Simulation summary

According to r²SCAN, monoclinic OsN₂F₄ (space group No. 12) has an energy of formation of -1.24 eV/atom. At the r²SCAN level, trigonal Ni₅PuH₆ (space group No. 156) shows an energy of formation of -0.18 eV/atom. At the r2SCAN+rVV10 level, orthorhombic CoBiSe₂S (space group No. 62) shows an energy of formation of -0.38 eV/atom. At the r2SCAN+D4 level, Zn2GaSbN4 (space group I-4) shows an energy of formation of -0.22 eV/atom. At the r²SCAN level, monoclinic ZnErF₅ (space group No. 11) shows an energy of formation of -3.63 eV/atom. At the r²SCAN level, cubic Tl₃As (space group No. 221) shows an energy of formation of 0.09 eV/atom. At the HSE06 level, tetragonal ZnLi₂O₂ (space group No. 115) shows an energy of formation of -1.68 eV/atom. At the r2SCAN+U level, monoclinic Ni₂Na₅F₁₂ (space group No. 5) shows an energy of formation of -2.44 eV/atom. According to HSE06+D3, orthorhombic Lu₂PbSe₄ (space group No. 63) has an energy of formation of -1.66 eV/atom. At the r²SCAN level, orthorhombic GaHgZr (space group No. 65) shows an energy of formation of -0.39 eV/atom. At the r2SCAN+rVV10 level, tetragonal BaAtI (space group No. 129) shows an energy of formation of -1.92 eV/atom. According to r²SCAN, IrO3 (space group R-3c) has an energy of formation of -0.61 eV/atom.